DFT results

With r²SCAN, with a whole hole, we obtain for cubic CoSi26C27 (F-43m) (element: Co, hole: whole) a cross-section at the first peak of the Co K edge with a whole hole of 0.0189 Mb.